With r2SCAN meta-GGA, we obtain for a neutral missing O atom (v_O) (next to 1 Ir and 2 Mo) in IrMoO5 (space group Amm2) (simulation box of 28 atoms) a N(E) within ~0.4 eV of EF of 0.283 states/eV per atom.
Calculations on HfTi2N3 (space group Immm) with DFT (PBEsol) yield a N(E) within ~0.4 eV of EF of 0.399 states/eV per atom, a shear modulus (VRH average) of 181.5 GPa, an E_Hill of 449.7 GPa, a largest normal-mode wavenumber at the simulation cell's Brillouin-zone center of 593.0 cm-1, a direction-averaged Drude plasma frequency of 7.147 eV and an orientation-averaged ρλ product of 7.091 10⁻¹⁶ Ω m².
Calculations on Zn (space group Cmcm) with PBE+D3(BJ) yield a N(E) within ~0.4 eV of EF of 0.198 states/eV per atom.
Calculations on a neutral Mo-on-Se antisite (Mo_Se) (next to 3 V) in MoVS2Se2 (space group P3m1) (simulation box of 24 atoms) with rev-vdW-DF2 yield a N(E) within ~0.4 eV of EF of 0.237 states/eV per atom, a total magnetization of the cell of 0.001 μB and a maximum spin magnetic moment on a single atom of 0.000 μB.
With r2SCAN meta-GGA, we obtain for LaRu3C2 (space group P6/mmm) a N(E) within ~0.4 eV of EF of 0.329 states/eV per atom.
With PBE+D3(BJ), we obtain for a neutral missing Zr atom (v_Zr) in ZrSnSe4 (space group C2/m) (simulation box of 36 atoms) a N(E) within ~0.4 eV of EF of 0.451 states/eV per atom.
Measurements on NiO (Fm-3m) find an ordered moment of 1.81 μB (for Ni, neutron diffraction). Calculations on NiO (space group Fm-3m) with DFT (PBEsol) (remark: not the ground state) yield a N(E) within ~0.4 eV of EF of 0.873 states/eV per atom, a spin polarization around the Fermi energy of -20.23 % and a maximum spin magnetic moment on a single atom of 0.943 μB.
With RPBE, we obtain for TaVSe8 (space group P422) a N(E) within ~0.4 eV of EF of 0.275 states/eV per atom, a spin polarization around the Fermi energy of 6.07 % and a maximum spin magnetic moment on a single atom of 0.851 μB.